Calculated properties

Cu (Fm-3m, #225), complex of two tantalum atoms replacing two copper atoms, 4.42 Å pair in a 108-site cell, parent sites 4.37 Å apart, 2 host atoms common to both first shells by r2SCAN meta-GGA -> local magnetic moment on Ta 0.00 μ_B